Calculated properties

LaCI, neutral C vacancy in a sheet, 24-atom cell, from the pure elements | PBEsol | ΔE_f: 1.21 eV